r²SCAN+U predicts that triclinic Mg3FeCr8O16 (P1) has a magnetization M of 0.0 μB per atom.